Simulation summary

Q: What does r2SCAN+rVV10 give for a Cl atom (bonded to B; one of 2 alike) of intact adsorbed BCl3 on fluorinated monoclinic HfO₂(001) surface with 7.6 bridging F atoms per nm² (adsorbed at a surface density of 0.95 × 10¹⁴ per cm²) (remark: one of several forms of this termination; the surface is metastable, as it has a lower form; partly dissociated, with a bond stretched by over 18%)?
A: The bond length Cl-B is 1.80 Å and the height above the adsorbate-free surface's top heavy atom is 2.3 Å.

Q: What does r2SCAN+rVV10 give for a Cl atom (in BCl2; bonded to B; one of 2 alike) of reacted BCl3 (split into BCl2HO (with OH from the slab, with no bond to the surface) and Cl (on Ge)) on Ge(100)-(2×1) slab with one OH at the same end of every dimer in a row and one H at the opposite end (adsorbed at a surface density of 0.78 × 10¹⁴ per cm²) (remark: other products may be lower)?
A: The bond length Cl-B is 1.77 Å and the height above the adsorbate-free surface's top heavy atom is 2.9 Å.